- KSb₄O₆I in P6/mmm: DFT-r2SCAN conduction-band effective mass 0.68 m0
- Pt₃Te₂ in R32: DFT-r2SCAN modulus of elasticity in shear 37.6 GPa, modulus of elasticity 102 GPa, Poisson's ratio 0.36, mass density 13.1 g/cc, bulk modulus (K) 117 GPa, elastic anisotropy (universal index) 0.26
- Ru₂LaB₆ in Immm: DFT-r2SCAN ⟨V_Bader⟩(La) 17.8 Å³, ⟨V_Bader⟩(Ru) 13.6 Å³, ⟨V_Bader⟩(B) 8.0 Å³
- GaCrMoC in P6₃mc: DFT-r2SCAN volume 12.7 Å³ per atom